First-principles data

compound; case; method; remark; ¹⁷O isotropic hyperfine coupling constant [MHz]; oxygen-17 principal hyperfine parameter A of smallest magnitude [MHz]; ¹⁷O HFC tensor principal value of intermediate magnitude [MHz]; principal ¹⁷O HFCC (largest in magnitude) [MHz]
InGaZnO4 in a low-density amorphous state at 4.75 g/cm³; "O atom (neighbours Zn at 1.96 Å (which has 4 O), Zn at 2.02 Å (4 O), In at 2.12 Å (3 O), Zn at 2.13 Å (4 O); 3.42 Å from the defect) at an O vacancy (charge +1; the missing O was bonded to 1 In, 1 Ga and 1 Zn; nearest metals In at 1.8 Å, Zn at 2.0 Å, Ga at 2.8 Å, In at 3.6 Å and Zn at 4.0 Å)"; HSE06 on r2SCAN geometries; "not checked against measurements; a learned potential made the glass; this form is never the stable one in HSE06"; -55.7; -36.4; -36.8; -93.8